Compound & System & Method & Remark & Transition-state energy (relative to the separated reactants) [eV] & Activation barrier (from the adsorbed state) [eV] & Shift of the transition-state energy by the inhibitor (inhibited less uninhibited surface, each at its best site) [eV] & Reaction energy (from the separated reactants to the adsorbed products) [eV] & Reaction energy (from the separated reactants to the separated products) [eV] \\
\hline
amorphous SiO$_{2}$ with 4.1 OH per 100 Å² of surface & reaction O-H* + AlMe2(OiPr) → O-AlMe(OiPr)* + CH4 (AlMe2(OiPr) = isopropoxodimethylaluminium) at a full inhibitor layer of bis(dimethylamino)dimethylsilane (bound by SiMe2(NMe2)2 + H* → SiC4H12N* + C2H7N; 2.1 per nm²), in-plane cell area 1.45 nm² & ωB97M-V//r2SCAN+rVV10 & not checked against measurements; one patch of a glass that a learned potential made; the slab has a lower form & -0.18 & 1.28 & 0.76 & -1.90 & -1.90 \\